{"formula": "silicon(IV) oxide", "sg": "#141", "case": "neutral O vacancy, Si-rich limit, 30-atom supercell", "xc": "DFT (PBEsol)", "defect formation enthalpy ΔHf [eV]": 2.41}
{"formula": "ordered W0.5Mo0.5(100)", "sg": "#12", "case": "slab thickness = 4.4 Å", "xc": "MACE-MPA-0 (machine-learned potential)", "γ_surf [J m⁻²]": 2.81}
{"formula": "ordered Ta0.5Nb0.5C", "sg": "#123", "xc": "BLYP", "cell volume per atom [Å^3/atom]": 11.7}
{"formula": "MgSnCS", "sg": "R3m", "case": "(11-20) surface, 3.8 Å film", "xc": "r2SCAN meta-GGA", "VBM depth below vacuum [eV]": 5.38}
{"formula": "ilmenite-type potassium metaantimonate", "xc": "SevenNet-l3i5+D3(BJ) (machine-learned potential)", "ΔEf [eV per atom]": -1.73}
{"formula": "LaRu2As2", "sg": "#139", "case": "neutral La antisite on the Ru site, pure-element reservoirs, 25-atom supercell", "xc": "DFT (PBEsol)", "defect formation enthalpy ΔHf [eV]": 2.09}
{"formula": "Pt3SSe5", "sg": "#156", "case": "Sb at the S position, site fraction 1/4", "xc": "PBE+D3(BJ)", "cell parameter a [Å]": 3.756, "c-axis lattice parameter [Å]": 14.50, "⟨dNN⟩ (dopant site, 3-fold coordination) [Å]": 2.650, "relative variation of the volume per atom [%]": 1.879}
{"formula": "Mg2SiGeO6", "sg": "#146", "xc": "MACE-MPA-0 (machine-learned potential)", "ΔEf [eV per atom]": -2.57}